Crystal, Symmetry, Functional, Remark, Result, measured
TiPd5Sn, P4/mmm, r²SCAN, -, real permittivity ε′ at 633 nm -3.9; ε2 at 633 nm 48, -
Sr2Pt2Al, Fdd2, r²SCAN, -, calculated band gap 0.00 eV, -
C22H28N4O6, P-1, r²SCAN+rVV10, -, average volume per atom 8.4 Å3/atom, -
KCaCuF6, Imma, r²SCAN, -, ΔHf -2.86 eV per atom, -
TlCdNpCl6, P-31c, r²SCAN+rVV10, -, distance to the convex hull 88 meV per atom; cohesive energy Ec 3.63 eV per atom; crystal density 4.53 g/cc; formation energy with SOC -1.756 eV per atom, -
TlGeSbO4, P2_1/m, HSE, -, calculated minimum direct band gap 4.01 eV; calculated band gap in the presence of spin-orbit coupling 3.70 eV; calculated spin-orbit-corrected direct band-gap energy 3.90 eV, -
FeSn(PO4)2, P21/m, r²SCAN+U, -, average volume per atom 12.1 Å3/atom, -
Mg6Pd5In, Immm, r²SCAN, -, maximum ρλ over the transport axes 12.6 ×10⁻¹⁶ Ω m², -
Sr2GaSn3, Cm, r²SCAN, -, closest Ga–Sn contact distance 2.72 angstrom; closest Sr–Ga contact distance 3.24 angstrom, -
KTc(PO4)2, R-3, r²SCAN, -, m(Tc) 1.18 μ_B, -
Sr2ScPt4Al3, P-4m2, r²SCAN, -, real permittivity ε′ at 633 nm -8.8; ε2 at 633 nm 13, -
RuB, Immm, r²SCAN, -, Ru-site Vzz 6.59 ×10²¹ V/m²; ruthenium electric field gradient (EFG) asymmetry parameter 0.37; magnitude of CQ(Ru) 73.3 MHz; Ru NQR frequency ν_NQR (highest line) 21.4 MHz; B-site Vzz 0.45 ×10²¹ V/m²; boron electric field gradient (EFG) asymmetry parameter 0.18, -
TiNbNi, Fmmm, r²SCAN, "metallic, and in good metals electrons carry most of the heat", electronic contribution to the thermal conductivity at room temperature (Wiedemann–Franz law) 11 W/(m·K); Pugh's ratio B/G 3.04; speed of sound (longitudinal) 5.91 km/s; transverse sound velocity 2.83 km/s; mean sound speed 3.18 km/s; TD 383 K; minimal lattice thermal conductivity (k_min) 1.1 W/(m·K), -
Mn6Ge5, C2/m, r²SCAN, -, saturation magnetization 0.11 T; spin polarisation P(EF) 8 %, -
PdPtAg, P3m1, r²SCAN, -, interband part of Im ε(ω) at a photon energy of 0.5 eV 61; interband part of Im ε(ω) at a photon energy of 0.75 eV 53; interband part of Im ε(ω) at a photon energy of 1 eV 41; interband part of Im ε(ω) at a photon energy of 1.25 eV 30; interband part of Im ε(ω) at a photon energy of 1.5 eV 24; interband part of Im ε(ω) at a photon energy of 2 eV 15, -
Zr2Rh5GaB2, P4/mbm, r²SCAN, -, mean Bader charge on zirconium atoms 1.76 e; mean Bader charge on rhodium atoms -0.70 e; mean Bader charge on gallium atoms 0.39 e; mean Bader charge on boron atoms -0.22 e, -
Ti3Ge, I4/mmm, r²SCAN, -, calculated band gap 0.00 eV, -
Pt2NiAl, I4/mmm, r²SCAN, -, volume-normalized absorption cross section of a small nanosphere in water (400–700 nm) 14 μm²/μm³; volume-normalized absorption cross section of a small nanosphere in water (700–1350 nm) 5.1 μm²/μm³, -
CaMg14Co, Pm, r²SCAN, -, Co 3d PDOS per atom integrated over occupied states 7.9; normalized first moment of the occupied Co 3d projected density of states about EF -2.21 eV, -
HfNb2Te6, C2/m, HSE, -, calculated band gap 0.00 eV, -
ZrRuIrGa, F-43m, r²SCAN, -, mean Bader basin volume V_Bader of Zr 11.6 Å3; mean Bader basin volume V_Bader of Ru 17.6 Å3; mean Bader basin volume V_Bader of Ir 20.8 Å3; mean Bader basin volume V_Bader of Ga 12.1 Å3, -
Rb5TcO4F2, Amm2, r²SCAN, -, conduction-band effective mass along b 0.63 m_e; a-axis electron effective mass 0.77 m_e; me* along c 0.80 m_e, -
stannite CuZn2InS4, I-42m, r²SCAN, -, G-modulus 31.4 GPa; Young's modulus E 82.7 GPa; Poisson's ratio ν 0.32; crystal density 4.46 g/cc; inverse volume compressibility 76.2 GPa; A^U 0.97, -
Y4NiPt3, Pm, r²SCAN, -, volume-normalized absorption cross section of a small nanosphere in water (400–700 nm) 18 μm²/μm³; volume-normalized absorption cross section of a small nanosphere in water (700–1350 nm) 5.9 μm²/μm³, -
NH4NiPO4·6H2O, Pmn21, r²SCAN+U+rVV10, -, magnitude of CQ(Ni) 10.0 MHz; Ni NQR frequency ν_NQR (highest line) 5.01 MHz; P-site Vzz 0.25 ×10²¹ V/m²; phosphorus electric field gradient (EFG) asymmetry parameter 0.03, -
BaIr2Zn2B, P4/mmm, r²SCAN, -, closest Ir–B contact distance 2.09 angstrom; closest Ir–Zn contact distance 2.62 angstrom; closest Ba–B contact distance 3.04 angstrom, -
HfZr3Bi4, Pmmn, r²SCAN+rVV10, -, density of states at the Fermi level 0.55 per eV per atom, -
marcasite-type FeP2, -, r²SCAN, -, ΔHf -0.43 eV per atom, formation enthalpy -42 kcal/mol (298 K)
KEu(NH2)3, P2_1/c, r²SCAN, -, magnitude of CQ(Eu) 294 MHz; Eu NQR frequency ν_NQR (highest line) 80.8 MHz, -
MgPdAuIn, F-43m, r²SCAN, -, N_4d(EF) of Pd in states/(eV·Pd atom) 0.19; N_5d(EF) of Au in states/(eV·Au atom) 0.067; N_5s(EF) of In in states/(eV·In atom) 0.093; N_5p(EF) of In in states/(eV·In atom) 0.46, -
CsMn(HSO4)(SO4)·2H2O, P1, r²SCAN+U, -, average volume per atom 12.3 Å3/atom, -
Nb5O9, P-1, r²SCAN, -, saturation magnetization 0.068 T; spin polarisation P(EF) 68 %, -